DFT results

Compound	Space group	Case	Functional	Result
cubic Ag2MoO4	-	conduction-band electrons	HSE06 with spin–orbit coupling	Seebeck coefficient at 900 K and a carrier concentration of 1e+18 cm⁻³ -740 μV K⁻¹; Seebeck coefficient at 900 K and a carrier concentration of 1e+19 cm⁻³ -542 μV K⁻¹; Seebeck coefficient at 900 K and a carrier concentration of 1e+20 cm⁻³ -351 μV K⁻¹; Seebeck coefficient at 900 K and a carrier concentration of 1e+21 cm⁻³ -191 μV K⁻¹
gillardite (Cu3Ni(OH)6Cl2)	-	-	r2SCAN+U	average volume per atom 10.4 A^3/atom
Ga2(HPO3)3	P63/m, no. 176	at 300 K	r²SCAN	frequency at 50% cumulative lattice thermal conductivity for 100 nm grains 56 1/cm; frequency at 90% cumulative lattice thermal conductivity for 100 nm grains 175 1/cm
MgZnNiF6	P-31c	at 300 K	r2SCAN+U	100 × F_cubic/F_harmonic at classical thermal displacements 20; % of heat-carrying phonon scattering from 4ph processes 5; percentage contribution of tunneling to thermal conductivity 8